{"compound": "hafnium tin sulfide (Hf2SnS6)", "system": "neutral point defect V_Hf in a sheet, supercell size: 27 atoms", "method": "PBEsol", "thickness excluding van der Waals radii [Å]": 3.548, "average outward movement of the atoms coordinating the defect site [Å]": 0.332, "maximum displacement of a host atom from its unrelaxed position [Å]": 1.188}
{"compound": "Mo4SeS3Te4", "system": "neutral Mo vacancy (next to 3 S and 3 Te) in a sheet, 36-atom cell", "method": "PBEsol", "thickness excluding van der Waals radii [Å]": 3.569, "average outward movement of the atoms coordinating the defect site [Å]": -0.002, "maximum displacement of a host atom from its unrelaxed position [Å]": 0.092}
{"compound": "SiMoN2H4", "space_group": "Amm2", "system": "2D sheet, 2-layer slab", "method": "rev-vdW-DF2", "thickness excluding van der Waals radii [Å]": 7.827, "average interlayer spacing [Å]": 4.591}
{"compound": "ordered GaSe0.5S0.5", "system": "neutral point defect Ga_Se in a sheet, supercell size: 36 atoms", "method": "PBE", "thickness excluding van der Waals radii [Å]": 4.859, "average outward movement of the atoms coordinating the defect site [Å]": 0.192, "maximum displacement of a host atom from its unrelaxed position [Å]": 0.219}
{"compound": "lithium tantalum sulfide (LiTa2S4)", "system": "neutral point defect V_S (6-fold site) in a sheet, supercell size: 28 atoms", "method": "PBEsol", "thickness excluding van der Waals radii [Å]": 9.470, "average outward movement of the atoms coordinating the defect site [Å]": -0.003, "maximum displacement of a host atom from its unrelaxed position [Å]": 0.149}
{"compound": "Bi2ScSbSe2Te4", "system": "neutral point defect Sb_Bi (6-fold site) in a sheet, supercell size: 20 atoms", "method": "PBE", "thickness excluding van der Waals radii [Å]": 7.249, "average outward movement of the atoms coordinating the defect site [Å]": -0.066, "maximum displacement of a host atom from its unrelaxed position [Å]": 0.102}
{"compound": "TiSSe", "system": "point defect Fe_Ti in a sheet, doped with 8.33% iron", "method": "PBEsol", "thickness excluding van der Waals radii [Å]": 3.140, "⟨d⟩ from the doped site to its 6 NNs [Å]": 2.360, "areal strain based on area per atom [%]": -1.767}
{"compound": "InGaSe3", "system": "Pb substituting for In in a sheet, 25% Pb", "method": "PBE", "thickness excluding van der Waals radii [Å]": 6.670, "⟨d⟩ from the doped site to its 6 NNs [Å]": 2.917, "areal strain based on area per atom [%]": 1.252}
{"compound": "ordered In0.5Ga0.5Se0.5Te0.5", "system": "neutral point defect Ga_Te in a sheet, supercell size: 36 atoms", "method": "PBE", "thickness excluding van der Waals radii [Å]": 5.248, "average outward movement of the atoms coordinating the defect site [Å]": 0.059, "maximum displacement of a host atom from its unrelaxed position [Å]": 0.085}
{"compound": "ZnIn2S4", "system": "neutral S vacancy (next to 3 In and 1 Zn) in a sheet, 28-atom cell", "method": "PBE", "thickness excluding van der Waals radii [Å]": 9.783, "average outward movement of the atoms coordinating the defect site [Å]": -0.264, "maximum displacement of a host atom from its unrelaxed position [Å]": 1.267}
{"compound": "RbBH4", "system": "film, in (001) orientation,, about 10 Å thick, orientation given in the ordered crystal's axes, with fluorine in place of the outermost hydrogen", "method": "PBE", "thickness excluding van der Waals radii [Å]": 8.560, "shortest interatomic distance between a substituted site and the remainder of the film [Å]": 1.440}
{"compound": "palladium niobium sulfide (PdNb2S6)", "system": "neutral point defect V_S (site 2 of 3) in a sheet, supercell size: 27 atoms", "method": "r2SCAN", "thickness excluding van der Waals radii [Å]": 3.636, "average outward movement of the atoms coordinating the defect site [Å]": 0.027, "maximum displacement of a host atom from its unrelaxed position [Å]": 0.285}